Computed values

* MgNi4Zn in F-43m, neutral B interstitial, 24-atom cell: r²SCAN+rVV10 DOS within ~0.4 eV of EF 0.838 states/eV per atom
* HfSn3S7Se in Cm, Sb substituting for S (site 5 of 7), 1 in 14: rVV10 (remark: doubtful: it relaxed to a cell whose proportions differ from the given one's by over 8%) theoretical electronic gap between occupied and empty levels 0.000 eV
* Y5AuTe4, (001) film, about 9 Å thick (on the ordered crystal's own axes), with Gd for the outermost Y: PBEsol work function 3.16 eV
* SrMoF6 in I4/m, (110) surface, 4.3 Å film: r2SCAN valence band maximum below the vacuum level 4.81 eV
* ordered In0.5Ga0.5F3 in R-3: GAM (remark: doubtful: it includes the strain energy of another functional's geometry) E_form -2.70 eV per atom
* Ca2Zn3Ge in Pmc2_1, (010) surface, 7.7 Å film: r2SCAN theoretical band-gap energy 0.00 eV
* In2Ga2BAs5 in Cm, neutral In-on-As antisite (site 1 of 5), 50-atom cell: r2SCAN average outward relaxation of the first-neighbor shell around the defect 0.151 Å, maximum host-atom displacement 0.286 Å
* Mg5Bi, film, in (10-10) orientation,, about 8 Å thick ({11-20} on the underlying hexagonal axes), with Al for the outermost Mg: r2SCAN (remark: doubtful) DOS within ~0.2 eV of EF 0.293 states/eV per atom